Cu (Fm-3m), S interstitial migration, under 1 bar of S2, as if the solution stayed dilute and no compound formed
functional: r2SCAN + harmonic transition-state theory
remark: not checked against measurements; the small cell strains the saddle, raising its energy
log10 permeability in atoms/(m·s) at 100 °C: -19.0
log10 permeability in atoms/(m·s) at 400 °C: -2.5
log10 permeability in atoms/(m·s) at 800 °C: 5.2

TiAl3 (I4/mmm), N interstitial migration, in the fastest direction, within the (001) plane, under 1 bar each of NH3 and H2, as if the solution stayed dilute and no compound formed
functional: RPBE + harmonic transition-state theory on rescaled r2SCAN geometries and vibrations
remark: not checked against measurements; beyond the dilute limit, so only a formal value
log10 permeability in atoms/(m·s) at 100 °C: 4.6
log10 permeability in atoms/(m·s) at 400 °C: 13.1
log10 permeability in atoms/(m·s) at 800 °C: 17.3

Ru2Al3 (I4/mmm), O migration by the interstitial mechanism, in the fastest direction, within the (001) plane, under 1 bar of O2, as if the solution stayed dilute and no compound formed
functional: RPBE + harmonic transition-state theory on rescaled r2SCAN geometries and vibrations
remark: not checked against measurements; beyond the dilute limit, so only a formal value
log10 permeability in atoms/(m·s) at 100 °C: 22.3
log10 permeability in atoms/(m·s) at 400 °C: 20.3
log10 permeability in atoms/(m·s) at 800 °C: 19.5

Hf (P63/mmc), H interstitial migration, no tunneling, in the fastest direction, nearly isotropic, under 1 bar of H2, as if the solution stayed dilute and no compound formed
functional: r2SCAN+rVV10 + harmonic transition-state theory on rescaled r2SCAN geometries and vibrations
remark: the same calculation in r2SCAN missed its lab check on activation energies; beyond the dilute limit, so only a formal value
log10 permeability in atoms/(m·s) at 100 °C: 18.5
log10 permeability in atoms/(m·s) at 400 °C: 19.0
log10 permeability in atoms/(m·s) at 800 °C: 19.2

V2AlC (P63/mmc), H migration by the interstitial mechanism, no tunneling, in the fastest direction, within the (001) plane, under 1 bar of H2, as if the solution stayed dilute and no compound formed
functional: PBEsol + harmonic transition-state theory on rescaled r2SCAN geometries and vibrations
remark: not checked against measurements
log10 permeability in atoms/(m·s) at 100 °C: 11.3
log10 permeability in atoms/(m·s) at 400 °C: 14.7
log10 permeability in atoms/(m·s) at 800 °C: 16.3

Ru (P63/mmc), Br interstitial migration, in the fastest direction, within the (001) plane, under 1 bar of Br2, as if the solution stayed dilute and no compound formed
functional: r2SCAN + harmonic transition-state theory
remark: not checked against measurements; the small cell strains the interstitial, raising its energy; the small cell strains the saddle, raising its energy
log10 permeability in atoms/(m·s) at 100 °C: -120.2
log10 permeability in atoms/(m·s) at 400 °C: -59.0
log10 permeability in atoms/(m·s) at 800 °C: -30.5

Pd (Fm-3m), N migration by the interstitial mechanism, under 1 bar each of NH3 and H2, as if the solution stayed dilute and no compound formed
functional: r2SCAN+rVV10 + harmonic transition-state theory on rescaled r2SCAN geometries and vibrations
remark: the same calculation in r2SCAN missed its lab check on diffusivities; run without spin, though r2SCAN would give the crystal moments
log10 permeability in atoms/(m·s) at 100 °C: -14.6
log10 permeability in atoms/(m·s) at 400 °C: 2.6
log10 permeability in atoms/(m·s) at 800 °C: 10.8

TiSi2 (Fddd), O migration by the interstitial mechanism, with a the shortest axis and c the longest, in the fastest direction, along [100], under 1 bar each of H2O and H2, as if the solution stayed dilute and no compound formed
functional: RPBE + harmonic transition-state theory on rescaled r2SCAN geometries and vibrations
remark: not checked against measurements; reaching this path from the most stable site may cost more
log10 permeability in atoms/(m·s) at 100 °C: -8.2
log10 permeability in atoms/(m·s) at 400 °C: 4.6
log10 permeability in atoms/(m·s) at 800 °C: 10.6

Rh (Fm-3m), Br interstitial migration, under 1 bar of Br2, as if the solution stayed dilute and no compound formed
functional: RPBE + harmonic transition-state theory on rescaled r2SCAN geometries and vibrations
remark: not checked against measurements; the small cell strains the interstitial, raising its energy; the small cell strains the saddle, raising its energy
log10 permeability in atoms/(m·s) at 100 °C: -91.5
log10 permeability in atoms/(m·s) at 400 °C: -42.8
log10 permeability in atoms/(m·s) at 800 °C: -20.1

Ni2Si (Pnma), H interstitial migration, no tunneling, in the fastest direction, along [010], under 1 bar of H2, as if the solution stayed dilute and no compound formed
functional: RPBE + harmonic transition-state theory on rescaled r2SCAN geometries and vibrations
remark: not checked against measurements; reaching this path from the most stable site may cost more
log10 permeability in atoms/(m·s) at 100 °C: -0.1
log10 permeability in atoms/(m·s) at 400 °C: 8.6
log10 permeability in atoms/(m·s) at 800 °C: 12.7

RhSi (Pnma), N interstitial migration, in the fastest direction, along [010], under 1 bar each of NH3 and H2, as if the solution stayed dilute and no compound formed
functional: r2SCAN+rVV10 + harmonic transition-state theory on rescaled r2SCAN geometries and vibrations
remark: not checked against measurements
log10 permeability in atoms/(m·s) at 100 °C: -24.8
log10 permeability in atoms/(m·s) at 400 °C: -3.4
log10 permeability in atoms/(m·s) at 800 °C: 6.8

Ti2AlC (P63/mmc), O interstitial migration, in the fastest direction, within the (001) plane, under 1 bar of O2, as if the solution stayed dilute and no compound formed
functional: r2SCAN + harmonic transition-state theory
remark: not checked against measurements; one saddle of the network is mostly a move of host atoms, with an assumed prefactor; reaching this path from the most stable site may cost more; beyond the dilute limit, so only a formal value
log10 permeability in atoms/(m·s) at 100 °C: 52.7
log10 permeability in atoms/(m·s) at 400 °C: 37.2
log10 permeability in atoms/(m·s) at 800 °C: 30.1